First-principles data

HSE06 gives a Co_{In} center in c-indium oxide (charge 0, spin 2, on the In site with 6 O at a mean 2.18 Å, about S6 symmetry, nucleus: In with 6 O at 2.13 to 2.24 Å, 3.81 Å from the atom with the most spin, mean of 6 alike) (remark: the isotropic part lacks core polarization) an indium-115 isotropic HFC constant of -1.84 MHz and a b(¹¹⁵In) (A∥ = a + 2b) of 0.68 MHz.

r2SCAN on HSE06 geometries predicts that the (V_{Zn} + V_{O}) complex in IGZO (InGaZnO4) (space group P2/m) (Ga and Zn ordered in rows, charge +1, spin 1/2, on the O site with 2 Ga and 2 Zn at a mean 1.99 Å, about C1 symmetry, nucleus: In with 6 O at 2.13 to 2.23 Å, 2.22 Å from the atom with the most spin) (remark: the isotropic part lacks core polarization) has an indium-115 isotropic HFC constant of -162 MHz and a b(¹¹⁵In) (A∥ = a + 2b) of 1.17 MHz.